{"formula": "Ti4Hg2N", "sg": "Fd-3m, #227", "xc": "DFT-PBEsol", "compression modulus [GPa]": 156}
{"formula": "SrFe2(P2O7)2", "sg": "P-1, #2", "xc": "r2SCAN+U+rVV10", "compression modulus [GPa]": 80}
{"formula": "In3SbTe2", "sg": "Immm", "xc": "r2SCAN+rVV10", "compression modulus [GPa]": 54}
{"formula": "hexagonal Mn5Si3", "xc": "DFT (r2SCAN)", "compression modulus [GPa]": 147}
{"formula": "Pt5Be4Cd", "sg": "P4/mmm", "xc": "DFT (r2SCAN)", "compression modulus [GPa]": 208}
{"formula": "In2SeS5", "sg": "P1, #1", "xc": "r2SCAN+rVV10", "compression modulus [GPa]": 16}
{"formula": "CaPdPb", "sg": "P-62m", "xc": "DFT (r2SCAN)", "compression modulus [GPa]": 65}
{"formula": "MgPt7(SO4)8", "sg": "P-1", "xc": "DFT (r2SCAN)", "compression modulus [GPa]": 26}
{"formula": "AgMgGaTe3", "sg": "C2221, #20", "xc": "DFT (r2SCAN)", "compression modulus [GPa]": 42}
{"formula": "SnSi7", "sg": "P-43m, #215", "xc": "r2SCAN+rVV10", "compression modulus [GPa]": 88}
{"formula": "BaMg2(PO4)2", "sg": "I41/acd", "xc": "r2SCAN+U", "compression modulus [GPa]": 109}
{"formula": "NbMoO4", "sg": "Cmmm, #65", "xc": "r2SCAN+U", "compression modulus [GPa]": 222}